crystal & space group & functional & result \\
\hline
Cs3HgCl5 & Pnma & r²SCAN+rVV10 & E_f -1.87 eV/atom \\
RhPd3Si2 & Pmc21 & DFT-r2SCAN & real relative permittivity (n² − k²) at 633 nm 2.9; imaginary permittivity ε″ at 633 nm 19 \\